Computed values

We ran r2SCAN shifted to the HSE06 gap + SOC on Ba2SrUO6 [R-3, #148] and found that its energy at which direct absorption first reaches 1 per micrometre is 4.51 eV, its computed absorption onset relative to the band gap is 0.61 eV, its energy at which direct absorption first reaches 10 per micrometre is 5.53 eV, its direct optical absorption coefficient α at λ = 589 nm is 0.00 per μm and its ideal solar cell efficiency for a 0.5 μm thick absorber with direct absorption only is 0.0 %.
We ran r2SCAN+rVV10 shifted to the HSE06 gap on TlSmSnBr6 [P312, #149] (remark: 4f levels left out) and found that its energy at which direct absorption first reaches 1 per micrometre is 4.03 eV, its computed absorption onset relative to the band gap is 0.13 eV, its energy at which direct absorption first reaches 10 per micrometre is 4.04 eV, its direct optical absorption coefficient α at λ = 589 nm is 0.00 per μm and its ideal solar cell efficiency for a 0.5 μm thick absorber with direct absorption only is 0.0 %.
When Bi3TiNbO9 [I4mm] is calculated with r2SCAN shifted to the HSE06 gap + SOC, the energy at which direct absorption first reaches 1 per micrometre is 3.55 eV, the computed absorption onset relative to the band gap is 0.75 eV, the energy at which direct absorption first reaches 10 per micrometre is 3.98 eV, the direct optical absorption coefficient α at λ = 589 nm is 0.00 per μm and the ideal solar cell efficiency for a 0.5 μm thick absorber with direct absorption only is 0.8 %.
When Cs2LiPS4 [Fddd, #70] is calculated with r2SCAN+rVV10 shifted to the HSE06 gap, the energy at which direct absorption first reaches 1 per micrometre is 4.24 eV, the computed absorption onset relative to the band gap is 0.39 eV, the energy at which direct absorption first reaches 10 per micrometre is 5.09 eV, the direct optical absorption coefficient α at λ = 589 nm is 0.00 per μm and the ideal solar cell efficiency for a 0.5 μm thick absorber with direct absorption only is 0.0 %.
We ran r2SCAN+U shifted to the HSE06 gap on MgCoO3 [P-1, #2] and found that its energy at which direct absorption first reaches 1 per micrometre is 2.82 eV, its computed absorption onset relative to the band gap is 0.01 eV, its energy at which direct absorption first reaches 10 per micrometre is 3.17 eV, its direct optical absorption coefficient α at λ = 589 nm is 0.00 per μm and its ideal solar cell efficiency for a 0.5 μm thick absorber with direct absorption only is 6.5 %.
We ran r2SCAN+rVV10 shifted to the HSE06 gap on C12H14N4O6 [P-1, #2] and found that its energy at which direct absorption first reaches 1 per micrometre is 4.26 eV, its computed absorption onset relative to the band gap is 0.63 eV, its energy at which direct absorption first reaches 10 per micrometre is 4.32 eV, its direct optical absorption coefficient α at λ = 589 nm is 0.00 per μm and its ideal solar cell efficiency for a 0.5 μm thick absorber with direct absorption only is 0.1 %.
We ran r2SCAN shifted to the HSE06 gap + SOC on BiAlO3 [R3m] and found that its energy at which direct absorption first reaches 1 per micrometre is 3.78 eV, its computed absorption onset relative to the band gap is 0.09 eV, its energy at which direct absorption first reaches 10 per micrometre is 4.11 eV, its direct optical absorption coefficient α at λ = 589 nm is 0.00 per μm and its ideal solar cell efficiency for a 0.5 μm thick absorber with direct absorption only is 0.3 %.
We ran r2SCAN shifted to the HSE06 gap on MgZnGeO4 [P4122, #91] and found that its energy at which direct absorption first reaches 1 per micrometre is 4.84 eV, its computed absorption onset relative to the band gap is 0.12 eV, its energy at which direct absorption first reaches 10 per micrometre is 5.49 eV, its direct optical absorption coefficient α at λ = 589 nm is 0.00 per μm and its ideal solar cell efficiency for a 0.5 μm thick absorber with direct absorption only is 0.0 %.
When NdSmO2Cl2 [P4mm] is calculated with r2SCAN shifted to the HSE06 gap (remark: 4f levels left out), the energy at which direct absorption first reaches 1 per micrometre is 6.72 eV, the computed absorption onset relative to the band gap is 0.60 eV, the energy at which direct absorption first reaches 10 per micrometre is 6.96 eV, the direct optical absorption coefficient α at λ = 589 nm is 0.00 per μm and the ideal solar cell efficiency for a 0.5 μm thick absorber with direct absorption only is 0.0 %.
We ran r2SCAN shifted to the HSE06 gap on Ca5VN5 [Pbcm, #57] and found that its energy at which direct absorption first reaches 1 per micrometre is 2.91 eV, its computed absorption onset relative to the band gap is 0.12 eV, its energy at which direct absorption first reaches 10 per micrometre is 3.33 eV, its direct optical absorption coefficient α at λ = 589 nm is 0.00 per μm and its ideal solar cell efficiency for a 0.5 μm thick absorber with direct absorption only is 5.5 %.
When C15H18Cl2S2 [C2/c, #15] is calculated with r2SCAN+rVV10 shifted to the HSE06 gap, the energy at which direct absorption first reaches 1 per micrometre is 4.46 eV, the computed absorption onset relative to the band gap is 0.05 eV, the energy at which direct absorption first reaches 10 per micrometre is 4.60 eV, the direct optical absorption coefficient α at λ = 589 nm is 0.00 per μm and the ideal solar cell efficiency for a 0.5 μm thick absorber with direct absorption only is 0.0 %.
When Sc2AlCrO6 [R3, #146] is calculated with r2SCAN+U shifted to the HSE06 gap, the energy at which direct absorption first reaches 1 per micrometre is 5.27 eV, the computed absorption onset relative to the band gap is 0.04 eV, the energy at which direct absorption first reaches 10 per micrometre is 6.42 eV, the direct optical absorption coefficient α at λ = 589 nm is 0.00 per μm and the ideal solar cell efficiency for a 0.5 μm thick absorber with direct absorption only is 0.0 %.